DFT results

Mn3Ga2Al in Cmmm, orthorhombic; r2SCAN meta-GGA; bulk modulus 100 GPa
ScCoIrIn in F-43m, cubic; r2SCAN meta-GGA; bulk modulus 145 GPa
Y5Au2Bi in I4/mcm, tetragonal; r2SCAN meta-GGA; bulk modulus 65 GPa
La2CuIn3 in Pmm2, orthorhombic; r2SCAN meta-GGA; bulk modulus 59 GPa